Formula & Symmetry & Method & Remark & Direction-averaged optical dielectric constant & Long-wavelength index of refraction (isotropic average) \\
\hline
monoclinic BaSr$_3$Mg$_2$As$_4$ & Cm & PBEsol & doubtful & 9.122 & 3.020 \\